DFT results

Crystal  Symmetry  Functional  Result
rhombohedral AuPtMg4  R-3m  r²SCAN  mean Bader basin volume V_Bader of Mg 7.4 Å^3; mean Bader basin volume V_Bader of Pt 48.8 Å^3; mean Bader basin volume V_Bader of Au 47.6 Å^3
monoclinic GaYRb2Br6  P2_1/c  r²SCAN+rVV10  mean Bader basin volume V_Bader of Rb 29.0 Å^3; mean Bader basin volume V_Bader of Y 14.7 Å^3; mean Bader basin volume V_Bader of Ga 23.3 Å^3; mean Bader basin volume V_Bader of Br 41.8 Å^3
tetragonal SnPd15Fe4  P4/mmm  r²SCAN  mean Bader basin volume V_Bader of Fe 10.9 Å^3; mean Bader basin volume V_Bader of Pd 15.7 Å^3; mean Bader basin volume V_Bader of Sn 15.3 Å^3
orthorhombic Ag2SrSiS4  I222  r²SCAN  mean Bader basin volume V_Bader of Ag 20.7 Å^3; mean Bader basin volume V_Bader of Sr 19.6 Å^3; mean Bader basin volume V_Bader of Si 5.6 Å^3; mean Bader basin volume V_Bader of S 27.4 Å^3